the ordered CoIn0.2Al0.8 (101) surface in P4/mmm, tetragonal (11.1 Å film) was studied in optPBE-vdW, where its density of states within about 0.2 eV of the Fermi energy equals 0.653 states/eV per atom and its largest single-site spin moment (m_max) equals 1.502 μ_B.
Within HSEsol, the BaNi2Ga2 (100) surface in I4/mmm, tetragonal (4.2 Å film) (remark: doubtful) is found to have a density of states within about 0.2 eV of the Fermi energy of 0.568 states/eV per atom.
Within r2SCAN+SOC, the RhIn2 (111) surface in Fm-3m, cubic (14.5 Å film) (remark: doubtful) is found to have a density of states within about 0.2 eV of the Fermi energy of 0.574 states/eV per atom.
ordered Ge0.4Si0.6C in Imm2, orthorhombic was studied in rVV10, where its density of states within about 0.2 eV of the Fermi energy equals 0.147 states/eV per atom.
the Y5Sn3 (101) surface in I4/mcm, tetragonal (8.1 Å film) was studied in PBEsol, where its density of states within about 0.2 eV of the Fermi energy equals 1.159 states/eV per atom.
TiV2NiSi2 in R-3m was studied in r2SCAN+rVV10, where its density of states within about 0.2 eV of the Fermi energy equals 0.798 states/eV per atom.
Within r2SCAN, the Fe8Ir (110) surface in I4/mmm, tetragonal (12.1 Å film) is found to have a density of states within about 0.2 eV of the Fermi energy of 0.738 states/eV per atom, a spin polarisation in the vicinity of the Fermi level of -56.30 % and a largest single-site spin moment (m_max) of 3.109 μ_B.
Within HSE06, the NbPt3Al2 (101) surface in P4/mmm, tetragonal (10.9 Å film) is found to have a density of states within about 0.2 eV of the Fermi energy of 0.344 states/eV per atom.
the Hf5Rh4Cu (110) surface in P4/mmm, tetragonal (4.6 Å film) was studied in HISS (remark: doubtful), where its density of states within about 0.2 eV of the Fermi energy equals 0.555 states/eV per atom.
Within N12, the Sc3Se2S (100) surface in Immm, orthorhombic (9.4 Å film) is found to have a density of states within about 0.2 eV of the Fermi energy of 0.708 states/eV per atom.
Within HISS, TiCoNi2Al2 in Cmmm, orthorhombic is found to have a density of states within about 0.2 eV of the Fermi energy of 0.325 states/eV per atom.
the ScGaAl (001) surface in Pnma, orthorhombic (7.9 Å film) was studied in r2SCAN, where its density of states within about 0.2 eV of the Fermi energy equals 0.518 states/eV per atom.
Within HSE06, the Ni2SnAs (001) surface in Pmmn, orthorhombic (19.5 Å film) is found to have a density of states within about 0.2 eV of the Fermi energy of 0.379 states/eV per atom.
Sn4PSe3 in I4/mmm, tetragonal was studied in HSE06, where its density of states within about 0.2 eV of the Fermi energy equals 0.340 states/eV per atom.
Within HSE06, the TaW3Mo8 (001) surface in Immm, orthorhombic (4.7 Å film) (remark: doubtful) is found to have a density of states within about 0.2 eV of the Fermi energy of 1.310 states/eV per atom.
the Cu2SbTe3 (010) surface in Cc, monoclinic (14.7 Å film) was studied in r2SCAN, where its density of states within about 0.2 eV of the Fermi energy equals 0.467 states/eV per atom.
Within LDA, the Ag5Cu2 (100) surface in C2/m, monoclinic (14.2 Å film) is found to have a density of states within about 0.2 eV of the Fermi energy of 0.282 states/eV per atom.
Within PBEsol, the orthorhombic YVO3 (100) surface (8.4 Å film) is found to have a density of states within about 0.2 eV of the Fermi energy of 0.505 states/eV per atom, a spin polarisation in the vicinity of the Fermi level of 99.98 % and a largest single-site spin moment (m_max) of 1.514 μ_B.
A slab cut parallel to the (110) plane of MoNi2Zn (about 7 Å thick, with Ti for the outermost Mo) was studied in HISS, where its density of states within about 0.2 eV of the Fermi energy equals 0.491 states/eV per atom.
Y2FeC2 in C2/m, monoclinic was studied in r2SCAN, where its density of states within about 0.2 eV of the Fermi energy equals 0.444 states/eV per atom, its spin polarisation in the vicinity of the Fermi level equals -35.56 % and its largest single-site spin moment (m_max) equals 1.900 μ_B.
Within vdW-DF2, the (110) surface of RuPtNi3Al5 in P4mm (4.2 Å film) (remark: doubtful) is found to have a density of states within about 0.2 eV of the Fermi energy of 0.603 states/eV per atom.
Within PBEsol, the (100) surface of Ti3Sn2N5 in C2/m (15.0 Å film) is found to have a density of states within about 0.2 eV of the Fermi energy of 0.228 states/eV per atom.
Within r2SCAN, the Nb4O5 (001) surface in P42/nmc, tetragonal (4.8 Å film) is found to have a density of states within about 0.2 eV of the Fermi energy of 0.516 states/eV per atom.
the Co8Pt3 (100) surface in C2/m, monoclinic (7.8 Å film) was studied in PBEsol, where its density of states within about 0.2 eV of the Fermi energy equals 1.181 states/eV per atom, its spin polarisation in the vicinity of the Fermi level equals -68.94 % and its largest single-site spin moment (m_max) equals 2.026 μ_B.
Within r2SCAN+rVV10, the FePt2Ni2 (11-20) surface in R3m, rhombohedral (6.6 Å film) is found to have a density of states within about 0.2 eV of the Fermi energy of 0.687 states/eV per atom, a spin polarisation in the vicinity of the Fermi level of -53.18 % and a largest single-site spin moment (m_max) of 3.320 μ_B.
Within LDA, the AgSn5 (010) surface in Cmmm, orthorhombic (14.7 Å film) (remark: doubtful) is found to have a density of states within about 0.2 eV of the Fermi energy of 0.452 states/eV per atom.
the TaPd2 (010) surface in Immm, orthorhombic (7.7 Å film) was studied in HISS, where its density of states within about 0.2 eV of the Fermi energy equals 0.542 states/eV per atom.
The (010) surface of Y2PtSi in Amm2 (7.9 Å film) was studied in r2SCAN+SOC, where its density of states within about 0.2 eV of the Fermi energy equals 0.793 states/eV per atom.
A (001) film of Ba2Sr2Zn (about 13 Å thick (on the ordered crystal's own axes)) was studied in LDA, where its density of states within about 0.2 eV of the Fermi energy equals 1.134 states/eV per atom.
PdCuSn2 in P-3m1, trigonal was studied in HSE06, where its density of states within about 0.2 eV of the Fermi energy equals 0.269 states/eV per atom and its average band velocity magnitude at EF equals 12.52 10⁵ m/s.
The (110) surface of Ti2FeCoSb2 in I-42d (8.3 Å film) was studied in WC, where its density of states within about 0.2 eV of the Fermi energy equals 0.704 states/eV per atom, its spin polarisation in the vicinity of the Fermi level equals -25.16 % and its largest single-site spin moment (m_max) equals 1.645 μ_B.
HfV2P in Cmcm, orthorhombic was studied in PBEsol, where its density of states within about 0.2 eV of the Fermi energy equals 0.496 states/eV per atom.